DFT-r2SCAN run on tetragonal K5AuI4 in I4/mmm finished: E_form = -1.50 eV/atom
DFT-HSE06 run on cubic Y3TiO in Pm-3m (remark: doubtful: it includes the strain energy of another functional's geometry) finished: E_form = -1.12 eV/atom
DFT (LDA) run on rhombohedral scandium orthoaluminate (ScAlO3) in R3c finished: E_form = -3.67 eV/atom
vdW-DF-cx run on TiPdPtTe3Se3 in R3 (remark: doubtful: it includes the strain energy of another functional's geometry) finished: E_form = -0.44 eV/atom
rSCAN run on cubic CaZnAg4 in F-43m finished: E_form = -0.10 eV/atom
r2SCAN-L run on tetragonal HgZn4Te5 in I-4 (remark: doubtful: it includes the strain energy of another functional's geometry) finished: E_form = -0.45 eV/atom
DFT (LDA) run on GaSc2Au in Fm-3m finished: E_form = -0.76 eV/atom
SevenNet-l3i5 (machine-learned potential) run on orthorhombic Cu2CdGeS2Te2 in Fmm2 finished: E_form = -0.26 eV/atom
rSCAN run on hexagonal ZrVC2 in P6_3/mmc (remark: doubtful: it includes the strain energy of another functional's geometry) finished: E_form = -0.69 eV/atom
PET-OMat-S (machine-learned potential) run on tetragonal PtCuGa4 in P4/mmm finished: E_form = -0.34 eV/atom
DFT-r2SCAN run on tetragonal V2Ir3Si in P4/mmm finished: E_form = -0.59 eV/atom
PET-MAD-S 1.6 (machine-learned potential) run on tetragonal GaAl2P2As in I-4m2 finished: E_form = -0.62 eV/atom
DFT (LDA) run on InB3P2Sb2 in Cmm2 finished: E_form = 0.33 eV/atom
r2SCAN+D3(BJ) run on trigonal H2Mg2O3 in P-3m1 finished: E_form = -2.20 eV/atom
OFR2 run on hexagonal Ti6GaSn2 in P-62m finished: E_form = -0.36 eV/atom
RPA@r2SCAN run on rhombohedral Zn3MoO6 in R3 finished: E_form = -1.76 eV/atom
DFT-PBEsol run on rhombohedral Sn4SiGe3 in R3m finished: E_form = 0.10 eV/atom
WC run on ZnCd4SSe4 in Imm2 (remark: doubtful: it includes the strain energy of another functional's geometry) finished: E_form = -0.58 eV/atom
MACE-MPA-0 (machine-learned potential) run on rhombohedral IrB4 in R-3m (remark: doubtful: it relaxed to a cell whose proportions differ from the given one's by over 8%) finished: E_form = -0.03 eV/atom
SevenNet-0 (machine-learned potential) run on PdNiAuSn in I-4m2 finished: E_form = -0.24 eV/atom
DFT-HSE06 run on monoclinic W2SeSO8 in Cm finished: E_form = -1.30 eV/atom
DFT-HSE06 run on orthorhombic CdZn3SeTe3 in Amm2 finished: E_form = -0.65 eV/atom
DFT-HSE06 run on tetragonal SrAg2Si2 in I4/mmm (remark: doubtful: it includes the strain energy of another functional's geometry) finished: E_form = -0.27 eV/atom
DFT-r2SCAN run on tetragonal Sr3ZnN2O in P4/mmm (remark: doubtful: two programs disagree under PBEsol) finished: E_form = -1.39 eV/atom
SCAN+rVV10 run on tetragonal TiIr2Cu in P4/mmm finished: E_form = -0.63 eV/atom
DFT-r2SCAN run on Sn3Ge3S2Te4 in Cm finished: E_form = -0.18 eV/atom
DFT-r2SCAN run on hexagonal LuInS2 in P6_3/mmc finished: E_form = -1.61 eV/atom
rev-vdW-DF2 run on WSi in P213 finished: E_form = -0.11 eV/atom
DFT (LDA) run on monoclinic V3S5Se in Cm (remark: doubtful: it includes the strain energy of another functional's geometry) finished: E_form = -1.00 eV/atom
DFT-PBEsol run on Ba4Ca3ScSb4 in I-42m finished: E_form = -0.83 eV/atom
DFT-r2SCAN run on hexagonal PdNiAs in P-62m finished: E_form = -0.32 eV/atom
DFT-PBEsol run on trigonal InAl5P4As2 in P3m1 finished: E_form = -0.45 eV/atom